Calculations on the added Ga atom (originally bonded to 6 F) carrying 2 I (the surface has 2 F fewer) on GaF₃(011̄2) with one added GaF₃ unit (simulation cell with a 2.01 nm² cross-section parallel to the surface) with r2SCAN+rVV10 yield a Bader charge q of the gallium atom of 1.60 e, a net Bader charge of all ligands of -0.54 e, an outward relaxation of the Ga atom of 0.39 Å, a shortest bond length between the Ga atom and the surface of 1.89 Å and a remaining back-bond count of the Ga atom to the surface of 3.